Calculated properties

| formula | system | method | remark | distance from the attacked Si to the leaving O [Å] | distance from the attacked Si to the molecule's Br [Å] | distance from the molecule's Br to the transferred H [Å] | distance from the leaving O to the transferred H [Å] |
|---|---|---|---|---|---|---|---|
| La$_{2}$Si$_{2}$O$_{7}$ (amorphous) | reaction Si-O + HBr → Si-Br + H-O of one molecule with one Si-O bond, at one Si–O bond, 1.68 Å long, picked to give a low transition state, the attacked Si bound to 4 O and the leaving O bound to 2 Si and 1 La at 115° and 122° to the bond, once reacted | r2SCAN+rVV10 | a learned potential made the glass; other bonds change too; the molecule splits at another bond first | 3.31 | 2.27 | 2.85 | 1.01 |